tetragonal TaBAsO (P4/nmm, no. 129) by HSE06 => calculated band gap 0.00 eV
B19 TiPd, under uniaxial strain of +1% in the [001] direction, other dimensions fixed by HSE06 => calculated band gap 0.00 eV
rhombohedral Fe6C3N2 (R-3m, no. 166) by HSE06 => calculated band gap 0.00 eV
rhombohedral Zr4N3 (R3m, no. 160), ε_biax = +1.6% in the (0001) plane by WC => calculated band gap 0.00 eV
rhombohedral CoAg (R-3m, no. 166), ε_biax = +1.6% in the (0001) plane by HSE06 => calculated band gap 0.00 eV
Mn3Si (P63/mmc), spins 120° order by HSE06 => calculated band gap 0.00 eV [expt.: Mn3Si (Fm-3m): band gap = 0 eV (metallic, no gap)]
orthorhombic ordered Cd0.6Mg0.4Se (Imm2, no. 44) by HSE06 => calculated band gap 2.15 eV
Mo2VReTe8 (Imm2), -2% biaxial strain in the (010) plane by HSE06 => calculated band gap 1.09 eV
trigonal PbNi2Cl6 (P-31m, no. 162) by DD-RSH-CAM => calculated band gap 5.21 eV
monoclinic IrMn3Ag2 (Pm, no. 6), ε_biax = -3% in the (001) plane by HSE06 => calculated band gap 0.00 eV
trigonal U4ReOsAl6 (P-3m1, no. 164), uniaxial strain ε = +1.5% along [0001] by PBEsol+SOC => calculated band gap 0.00 eV
C8H10Se4 (P21) by optB86b-vdW => calculated band gap 1.38 eV
triclinic C11H17NO3 (P1, no. 1) by DD-r²SCANH => calculated band gap 7.75 eV
PbFCl-type BaFI by HSE06 => calculated band gap 4.91 eV
triclinic C8H16N2O8S2 (P-1, no. 2) by MVS => calculated band gap 3.98 eV
triclinic AgBiS (P1, no. 1), P = 8 GPa by HSE06 => calculated band gap 0.00 eV
tetragonal ordered ZnSe0.8Te0.2 (I4/mmm, no. 139) by HSE06 => calculated band gap 0.00 eV
trigonal ScTiTaO6 (P-31c, no. 163) by HSE06 => calculated band gap 4.66 eV
trigonal GeSc4Se7 (P-3m1, no. 164), uniaxial strain ε = +2.25% along [11-20] by M08-HX => calculated band gap 3.65 eV
rhombohedral BaBiO3 (R-3, no. 148), uniaxial strain ε = -3% along [0001] by HSE06 => calculated band gap 1.07 eV
tetragonal AlHf2NbO8 (I-4m2, no. 119), ε_biax = -0.8% in the (001) plane by r²SCAN => calculated band gap 2.88 eV
La3Ru2Ga3 (C2/m) by HSE06 => calculated band gap 0.00 eV
monoclinic Cd6S2Se3Te (Cm, no. 8), ε_biax = -1.6% in the (001) plane by SCAN+rVV10 => calculated band gap 0.60 eV
monoclinic RuSe4 (C2/m, no. 12), (001)-plane biaxial strain: +3%, cell clamped out of plane by LDA => calculated band gap 0.00 eV
HCl (Pnma), at 3 GPa by TASK => calculated band gap 7.13 eV
triclinic C16Cl8N2 (P-1, no. 2) by optB86b-vdW => calculated band gap 1.13 eV
C12H4I4Se2S4 (P-1) by r²SCAN+D3(BJ)-ATM => calculated band gap 0.00 eV
tetragonal Ni3Pd (I4/mmm, no. 139), ferromagnetic order by PBEsol => calculated band gap 0.00 eV
monoclinic CsNaZnS2 (C2/c, no. 15), uniaxial strain ε = +1.5% along [100] by HSE06 => calculated band gap 3.54 eV
tetragonal Ca2TiO3F2 (P4/nmm, no. 129) by HSE06 => calculated band gap 4.03 eV
hexagonal Al2MoC2 (P-6m2, no. 187) by HSE06 => calculated band gap 0.00 eV
tetragonal ZrTaNi2Ge4 (P4mm, no. 99), shear strain of +1.2% between the [001] and [100] directions by r²SCAN => calculated band gap 0.00 eV